GaBNP (space group Pmc2₁, orthorhombic), -1.2% uniaxial deformation along [100] by DFT (PBEsol) -> energy difference ΔE with respect to the unstrained lattice 1.634 meV atom⁻¹, σ (uniaxial, tension positive) -3.472 GPa
La₄Te₂Se₂H₃F (space group Cm, monoclinic) by DFT (PBEsol) -> electron band mass 0.29 m_e
NiRhCaSi₂ (space group I4̄m2, tetragonal), +2.4% strain along the [110] axis, no transverse cell relaxation by r2SCAN meta-GGA -> mean nearest-neighbour (NN) spacing 2.506 Å, shortest Ni–neighbor distance in the first coordination shell 2.360 Å, distance from Ni to its farthest first-shell neighbor 2.360 Å
AlRu₇ (space group Fm3̄m, cubic) by optB88-vdW (remark: doubtful) -> DOS within ~0.2 eV of E_F 1.206 states/eV per atom
Ti₂Hf₃Sc (space group Amm2, orthorhombic) by r2SCAN meta-GGA -> average distance from Hf to its 12 nearest neighbors 3.093 Å
Rh₃InSrBaO₈ (space group R3m, rhombohedral) by SevenNet-l3i5 (machine-learned potential) (remark: doubtful: the cell and its end members may not have kept one structure) -> alloy formation enthalpy from the R3m parent compounds Sr₂InRh₃O₈ and Ba₂InRh₃O₈ 9.056 meV atom⁻¹
NaMg3ZnPAs2 (space group Pmm2) by HSE06 hybrid DFT -> theoretical direct gap E_g,dir 1.681 eV
SrPt6B2 (space group P6/mmm) by HSE06 hybrid DFT (remark: doubtful: it includes the strain energy of another functional's geometry) -> E_f -0.67 eV atom⁻¹